r²SCAN run on MnP-type NiGe, (1 0 0) facet, 10.8 Å thick finished: E_vac − E_F = 4.76 eV
PBE run on TiCuAl2 (space group Pmn21), (100) surface, 6.2 Å film finished: calculated E_gap = 0.00 eV
PBE run on HfZrSe4, sheet finished: ionization potential = 5.48 eV
r²SCAN run on Ag2P2Te3S3 (space group Cm) (remark: doubtful: it includes the strain energy of another functional's geometry) finished: enthalpy of mixing ΔH_mix from the C2/m end members AgPS3 and AgPTe3 = 28.30 meV atom⁻¹
PET-OMat-S (machine-learned potential) run on ZnCd3S4 (space group P-43m) finished: VRH shear modulus G = 21.39 GPa, VRH Young's modulus = 57.00 GPa, enthalpy of mixing ΔH_mix from the F-43m end members CdS and ZnS = 11.04 meV atom⁻¹, Poisson's ratio (Hill) = 0.333, v_L (polycrystal) = 4.358 km s⁻¹, polycrystalline shear wave velocity = 2.182 km s⁻¹
r²SCAN+rVV10 run on 3R-MoSSe (space group R3m), sheet, 3 layers finished: calculated direct gap E_g,dir = 0.538 eV
PW91 run on RuCoAl2 (space group P4/mmm), (1 1 0) facet, 6.2 Å thick (remark: doubtful: it includes the strain energy of another functional's geometry) finished: surface energy per unit area = 2.13 J/m²
rSCAN run on LiVO3 (space group R-3), substitutional Pb impurity at the Li site (Pb_Li), doped with 25% lead finished: total spin magnetic moment of the cell = 0.999 Bohr magnetons, maximum site-projected spin moment = 0.706 Bohr magnetons
MACE-MPA-0 (machine-learned potential) run on Ga3AlP2As2 (space group P3m1), neutral P on the Ga site (P_Ga) (next to 4 As), 32-atom supercell, referenced to the pure elements finished: energy of formation = 1.64 eV
MACE-MPA-0+D3(BJ) (machine-learned potential) run on Zn2HfGeO6 (space group R3) finished: formation energy per atom = -2.28 eV per atom
PBEsol run on Pd2Ni3, (100) film, slab thickness ca. 7 Å, Miller indices {211} in the underlying cubic lattice, Au substitution at the outermost Pd positions finished: density of states within about 0.2 eV of the Fermi energy = 1.663 states/eV per atom, spin polarization near E_F = -79.95 %
HSE06 run on LuSc2F9 (space group Cmmm), substitutional Bi impurity at the Sc site (Bi_Sc), 1/4 substitution finished: calculated widest gap in the density of states around E_F = 7.440 eV, calculated E_gap (HOMO-LUMO) = 7.440 eV